Compound  Space group  System  Functional  Remark  Result
Cd2Sn2SbAs3  C2  -  r2SCAN+rVV10  -  net spin moment 0.00 μB per atom
HgTi3N2  P6_3/mmc  -  DFT-r2SCAN  -  E_f -1.40 eV per atom
MgIn16Ge7Te32  I-4  (110) surface  DFT-r2SCAN  -  E_surf 0.26 J m-2
Cd2Sn2Sb3P  C2  (110)-oriented surface  r2SCAN+rVV10  -  E_surf 0.61 J m-2
Ba16CaMn7I48  P-1  -  r2SCAN+U+rVV10  the magnetic order is undecided  net spin moment 0.07 μB per atom
HfCo4Al  F-43m  -  DFT-r2SCAN  -  mass per unit volume 9.54 g/cm³; signed distance to the hull of all other phases (positive above) 93 meV atom⁻¹; energy of cohesion 5.09 eV per atom; total DOS at the Fermi energy 1.06 per eV per atom
CoGe2 (cobalt digermanide)  Cmce  -  DFT-PBEsol  -  cell volume per atom 14.0 Å³/atom
LaMn6Sn2Ge4  P6/mmm  (10-10) surface, slab: large  DFT-r2SCAN  -  E_ads(N) from r2SCAN -0.99 eV; E_ads(O) from r2SCAN -1.30 eV; r2SCAN adsorption energy of N relative to that of O 0.31 eV
Na6Sr18ScRu5O36  P-3  -  DFT-r2SCAN  the magnetic order is undecided  net spin moment 0.20 μB per atom
ZrCoGa  Imma  -  DFT-r2SCAN  -  incompressibility 134 GPa
CaMg28Cd2ZnO32  I4/mmm  -  r2SCANh  -  E_f -2.80 eV per atom
Ba2BiInSe5  Cmc21  -  r2SCAN+rVV10  -  E_f -1.45 eV per atom